Simulation summary

LDA run on BaS2Tl2 in R-3m, Zn replacing Tl, 1 in every 14 substituted (remark: doubtful: it includes the strain energy of another functional's geometry) finished: substitution energy = 1.16 eV
GGA-PBEsol run on MgSr5Zn2 in Fmmm, La replacing Sr (9-fold site), 1 in every 20 substituted finished: N(E) within ~0.4 eV of E_F = 1.131 states/eV per atom
r2SCAN+D3(BJ)-ATM run on Cd4Hg2SSe5 in R3, neutral F in an interstitial position, 24-atom simulation cell, with respect to the elemental phases finished: formation energy = -1.84 eV
HSE06 run on SrPdP in P-6m2 finished: N(E) within ~0.2 eV of E_F = 0.310 states/eV per atom, avg. Fermi velocity v_F = 8.232 10⁵ m/s